Calculated properties

Crystal	Symmetry	Functional	Remark	Mixing enthalpy with respect to Cmcm TiSi and Cmcm HfSi [meV atom⁻¹]
HfTiSi2	C2	LAK	doubtful: it includes the strain energy of another functional's geometry	23.80